{"formula": "In3Ga3As4Sb2", "sg": "Pm, No. 6", "case": "neutral gallium antisite on the antimony site (Ga_Sb) (next to 1 Ga and 3 In), 24-atom simulation cell, with respect to the elemental phases", "xc": "DFT-PBEsol", "remark": "doubtful", "defect formation energy [eV]": 0.77}
{"formula": "Sc5RuNi2", "sg": "I4/mcm", "xc": "DFT (r2SCAN)", "density of states within about 0.4 eV of the Fermi level [states/eV per atom]": 0.825}
{"formula": "MnPdNiGa", "sg": "I-4m2", "case": "(100) surface, 3.8 Å film", "xc": "hybrid DFT (HSE06)", "work function [eV]": 4.21}
{"formula": "Ta2CN", "sg": "P-6m2, No. 187", "case": "(11-20) facet, thickness t = 7.4 Å", "xc": "optB88-vdW", "remark": "doubtful: it includes the strain energy of another functional's geometry", "surface energy [J/m²]": 3.08}
{"formula": "CaAg2Zn2", "sg": "I4/mmm, No. 139", "case": "(1 0 0) facet, thickness t = 4.1 Å", "xc": "DFT-PBEsol", "surface energy [J/m²]": 0.88}
{"formula": "FeAuSb4", "sg": "P21/c, No. 14", "xc": "MS0", "density of states within about 0.4 eV of the Fermi level [states/eV per atom]": 0.516}
{"formula": "L1₂-ordered Pt3Ag", "xc": "LDA+SOC", "density of states within about 0.4 eV of the Fermi level [states/eV per atom]": 0.954}
{"formula": "Nb2SSeTe2", "sg": "P3m1", "case": "neutral Se-on-Te antisite (site 1 of 2), 24-atom cell", "xc": "HSE06+D3(BJ)", "remark": "doubtful: the cells may differ in a second way, such as a distortion that only some of them made, so their differences needn't come from the stated change", "density of states within about 0.4 eV of the Fermi level [states/eV per atom]": 0.421}
{"formula": "WAl3", "sg": "C2/m, No. 12", "case": "zirconium dopant on a tungsten site (Zr_W) (11-fold site), with 12.5% zirconium", "xc": "DFT (r2SCAN)", "lattice constant a [Å]": 16.41, "lattice constant b [Å]": 3.661, "lattice constant c [Å]": 8.322, "mean distance from the doped site to its 11 nearest neighbours [Å]": 2.833, "change in volume per atom [%]": 1.923}
{"formula": "Pd3AuIn", "sg": "Cmcm, No. 63", "xc": "GAM", "computed band gap [eV]": 0.00}
{"formula": "AlB4N5", "sg": "Imm2, No. 44", "case": "neutral aluminum vacancy defect (Vac_Al), 50-site supercell", "xc": "hybrid DFT (HSE06)", "mean outward shift of the defect site's first shell of neighbours [Å]": -0.158, "largest shift of a host atom [Å]": 0.529}
{"formula": "ZnV2O4", "sg": "P3m1, No. 156", "case": "neutral oxygen self-interstitial (O_i), 42-site supercell", "xc": "hybrid DFT (HSE06)", "density of states within about 0.4 eV of the Fermi level [states/eV per atom]": 0.053, "spin polarisation near the Fermi level [%]": 96.54, "net spin moment of the cell [μB]": 22, "largest spin moment on one atom [μB]": 1.663}